Simulation summary

## Sc₂EuTe₄ (space group P2/m, no. 10)
r2SCAN+rVV10 results
avg. Bader charge (Eu): 1.42 e
avg. Bader charge (Sc): 1.70 e
avg. Bader charge (Te): -1.20 e

## Na3AgZr2Se6 (space group C2/m)
r2SCAN meta-GGA results
avg. Bader charge (Na): 0.86 e
avg. Bader charge (Ag): 0.42 e
avg. Bader charge (Zr): 2.10 e
avg. Bader charge (Se): -1.20 e

## Ce(IO3)4 (space group P42/n)
r2SCAN+rVV10 results
avg. Bader charge (Ce): 2.54 e
avg. Bader charge (I): 2.71 e
avg. Bader charge (O): -1.11 e

## Ca₅Sr₂Ba₄ (space group Pbam, no. 55)
r2SCAN meta-GGA results
avg. Bader charge (Ba): 0.59 e
avg. Bader charge (Sr): 0.29 e
avg. Bader charge (Ca): -0.56 e

## MoV₂ (space group C2/m, no. 12)
r2SCAN meta-GGA results
avg. Bader charge (V): 0.33 e
avg. Bader charge (Mo): -0.65 e

## Rb3Ca2H7 (space group I4/mmm)
r2SCAN meta-GGA results
avg. Bader charge (Rb): 0.79 e
avg. Bader charge (Ca): 1.50 e
avg. Bader charge (H): -0.77 e

## PtLiRbBr₆ (space group P312, no. 149)
r2SCAN+rVV10 results
avg. Bader charge (Rb): 0.87 e
avg. Bader charge (Li): 0.90 e
avg. Bader charge (Pt): 0.70 e
avg. Bader charge (Br): -0.41 e

## Pt₃Er₅ (space group P6₃/mcm, no. 193)
r2SCAN meta-GGA results
avg. Bader charge (Er): 1.37 e
avg. Bader charge (Pt): -2.24 e

## Al₂HgMg₃Y₂Gd (space group Amm2, no. 38)
r2SCAN meta-GGA results
avg. Bader charge (Gd): 1.27 e
avg. Bader charge (Y): 1.48 e
avg. Bader charge (Mg): 1.34 e
avg. Bader charge (Hg): -3.12 e
avg. Bader charge (Al): -2.57 e

## Ga₃Rh₂Sc₂Ge (space group Cm, no. 8)
r2SCAN meta-GGA results
avg. Bader charge (Sc): 1.60 e
avg. Bader charge (Rh): -1.26 e
avg. Bader charge (Ga): -0.09 e
avg. Bader charge (Ge): -0.40 e

## C₆H₈Cu₂I₂N₂ (space group P1̄, no. 2)
r2SCAN+rVV10 results
avg. Bader charge (N): -1.22 e
avg. Bader charge (H): 0.15 e
avg. Bader charge (Cu): 0.43 e
avg. Bader charge (C): 0.22 e
avg. Bader charge (I): -0.46 e

## IrBrF2 (space group C2/m)
r2SCAN+rVV10 results
avg. Bader charge (Ir): 1.33 e
avg. Bader charge (Br): -0.11 e
avg. Bader charge (F): -0.61 e

## GaMg₂Ca₈ (space group C2/m, no. 12)
r2SCAN meta-GGA results
avg. Bader charge (Ca): 1.12 e
avg. Bader charge (Mg): -2.88 e
avg. Bader charge (Ga): -3.21 e

## RuAg₃Br₆Cl₂ (space group C2/m, no. 12)
r2SCAN+rVV10 results
avg. Bader charge (Ag): 0.65 e
avg. Bader charge (Ru): 1.06 e
avg. Bader charge (Br): -0.34 e
avg. Bader charge (Cl): -0.50 e

## La4GaC (space group Cmc21)
r2SCAN meta-GGA results
avg. Bader charge (La): 0.94 e
avg. Bader charge (Ga): -1.81 e
avg. Bader charge (C): -1.97 e

## PtRh₂MgB (space group P4/mmm, no. 123)
r2SCAN meta-GGA results
avg. Bader charge (Mg): 1.64 e
avg. Bader charge (Rh): -0.45 e
avg. Bader charge (Pt): -0.86 e
avg. Bader charge (B): 0.12 e

## GaBa (space group Pnma, no. 62)
r2SCAN meta-GGA results
avg. Bader charge (Ba): 1.05 e
avg. Bader charge (Ga): -1.05 e

## SrMg3Zn3 (space group P63/m)
r2SCAN meta-GGA results
avg. Bader charge (Sr): 1.26 e
avg. Bader charge (Mg): 1.16 e
avg. Bader charge (Zn): -1.58 e

## Zn₃Cu₃Mg (space group P6₃/m, no. 176)
r2SCAN meta-GGA results
avg. Bader charge (Mg): 1.58 e
avg. Bader charge (Cu): -0.50 e
avg. Bader charge (Zn): -0.02 e

## C₃H₁₆N₂O₈P₂ (space group C2/c, no. 15)
r2SCAN+rVV10 results
avg. Bader charge (C): 0.20 e
avg. Bader charge (H): 0.38 e
avg. Bader charge (P): 3.87 e
avg. Bader charge (O): -1.51 e
avg. Bader charge (N): -1.17 e

## half-Heusler NiScSb
r2SCAN meta-GGA results
avg. Bader charge (Sc): 1.54 e
avg. Bader charge (Ni): -0.84 e
avg. Bader charge (Sb): -0.71 e

## Sn₂Co₂Hf (space group Pmmn, no. 59)
r2SCAN meta-GGA results
avg. Bader charge (Hf): 1.48 e
avg. Bader charge (Co): -0.76 e
avg. Bader charge (Sn): 0.02 e

## SnW₃P₆O₂₄ (space group P1, no. 1)
r2SCAN+U results
avg. Bader charge (Sn): 2.80 e
avg. Bader charge (W): 2.95 e
avg. Bader charge (P): 3.92 e
avg. Bader charge (O): -1.47 e

## Ag2SnTe2S (space group Cmc21)
r2SCAN+rVV10 results
avg. Bader charge (Ag): 0.22 e
avg. Bader charge (Sn): 1.10 e
avg. Bader charge (Te): -0.35 e
avg. Bader charge (S): -0.84 e

## ZrAs₂O₇ (space group C2/c, no. 15)
r2SCAN meta-GGA results
avg. Bader charge (Zr): 2.80 e
avg. Bader charge (As): 2.91 e
avg. Bader charge (O): -1.23 e

## Zn₂Ru₂SrB (space group P4/mmm, no. 123)
r2SCAN meta-GGA results
avg. Bader charge (Sr): 1.38 e
avg. Bader charge (Ru): -0.40 e
avg. Bader charge (Zn): -0.08 e
avg. Bader charge (B): -0.41 e

## Au₂IrY₅ (space group Pbam, no. 55)
r2SCAN meta-GGA results
avg. Bader charge (Y): 1.55 e
avg. Bader charge (Ir): -3.02 e
avg. Bader charge (Au): -2.36 e

## C38H20N4O2 (space group P-1)
r2SCAN+rVV10 results
avg. Bader charge (C): 0.15 e
avg. Bader charge (H): 0.07 e
avg. Bader charge (O): -1.15 e
avg. Bader charge (N): -1.25 e

## BaSr5Ca6 (space group Immm)
r2SCAN meta-GGA results
avg. Bader charge (Ba): 0.57 e
avg. Bader charge (Sr): 0.77 e
avg. Bader charge (Ca): -0.74 e

## Ru₅Ca₂B₄ (space group Fmmm, no. 69)
r2SCAN meta-GGA results
avg. Bader charge (Ca): 1.40 e
avg. Bader charge (Ru): -0.31 e
avg. Bader charge (B): -0.31 e

## SrCuZnGa (space group R3m)
r2SCAN meta-GGA results
avg. Bader charge (Sr): 1.35 e
avg. Bader charge (Cu): -0.55 e
avg. Bader charge (Zn): -0.23 e
avg. Bader charge (Ga): -0.57 e

## Bi₂ZrCs₂ (space group Ibam, no. 72)
r2SCAN+rVV10 results
avg. Bader charge (Cs): 0.72 e
avg. Bader charge (Zr): 1.44 e
avg. Bader charge (Bi): -1.44 e